Computed values

orthorhombic V2ReAl2Si4 in C222, no. 21 / r2SCAN meta-GGA / net spin moment 0.00 μB/atom
α-thorium disilicide / r2SCAN meta-GGA / net spin moment 0.00 μB/atom
orthorhombic ZnGa2GeN4 in Pmn21, no. 31 / r2SCAN+rVV10 / net spin moment 0.00 μB/atom
tetragonal sodium tetraiodoindate (NaInI4) in I-4, no. 82 / r2SCAN+rVV10 / net spin moment 0.00 μB/atom
reidite (ZrSiO4) in I41/a / r2SCAN meta-GGA / net spin moment 0.00 μB/atom
orthorhombic lithium hexafluoroaluminate / r2SCAN+rVV10 / net spin moment 0.00 μB/atom
hexagonal LuNi2B in P6222, no. 180 / r2SCAN meta-GGA / net spin moment 0.00 μB/atom
orthorhombic AuICl2 in C2221, no. 20 / rev-vdW-DF2 / net spin moment 0.00 μB/atom
sulvanite-type copper tantalum telluride / HSE06 hybrid DFT / net spin moment 0.00 μB/atom
perovskite potassium tantalate / r2SCAN+rVV10 / net spin moment 0.00 μB/atom
orthorhombic URuB4 in Cmmm, no. 65 / r2SCAN meta-GGA / net spin moment 0.00 μB/atom
tetragonal CaIr2Si2 in I4/mmm, no. 139 / DFT (PBEsol) / net spin moment 0.00 μB/atom
trigonal Cs3As5O9 in P31m, no. 157 / r2SCAN+rVV10 / net spin moment 0.00 μB/atom
orthorhombic Zn2AlPS2 in Imm2, no. 44 / r2SCAN+rVV10 / net spin moment 0.00 μB/atom
hexagonal PbTaS2 in P63/mmc, no. 194 / r2SCAN+rVV10 / net spin moment 0.00 μB/atom
orthorhombic rubidium dichloroiodide (RbICl2) in Pnma, no. 62 / r2SCAN+rVV10 / net spin moment 0.00 μB/atom